Simulation summary

* tetragonal Ti-Al compound TiAl3 in I4/mmm, Fe_Ti: r2SCAN meta-GGA (remark: not checked against measurements) dissolution energy of Fe with elemental bulk Fe and Ti as reference states 1.49 eV
* amorphous InGaZnO4 (cooled at 270 K/ps), O atom (bonded to 3 In and 1 Zn at 2.06 to 2.30 Å) (the higher in coupling of 2 such), defect-free, quenched sample 4: LAK on r2SCAN geometries (remark: such values missed their lab check; a learned potential made the glass) ¹⁷O NMR quadrupolar coupling parameter C_Q 1.79 MHz